Task: estimate the PBEsol on HSE06 geometries result for Ga on Mg's site next to a vacancy of Mg in MgO [Fm-3m] (charge +1, spin 1, about C2v symmetry, nucleus: Mg with 6 O at 2.04 to 2.15 Å, 2.15 Å from the atom with the most spin, mean of 4 alike).
Answer: C_Q(²⁵Mg) 1.22 MHz and atomic spin population (Voronoi partitioning) -0.004 electrons

Task: estimate the HSE06 result for Si-site Mg complexed with C-site Cl in 4H-SiC (4H polytype, charge 0, spin 1/2, on the hexagonal site of C and the quasi-cubic site of Si, about C1 symmetry, nucleus: Mg with 3 C at 2.02 to 2.03 Å and 1 Cl at 2.32 Å, part of the defect, 3.87 Å from the atom with the most spin).
Answer: C_Q(²⁵Mg) 28.5 MHz, EFG asymmetry parameter η 0.09 and atomic spin population (Voronoi partitioning) 0.002 electrons